DFT results

Compound; Space group; Case; Functional; ⟨d(C–Al)⟩ over 3 Al neighbors of the defect C [Å]; Total spin magnetic moment [μB]
wurtzite AlN; P63mc; C on N's site next to a vacancy of N, charge 0, Cs symmetry; r2SCAN meta-GGA; 1.884; 0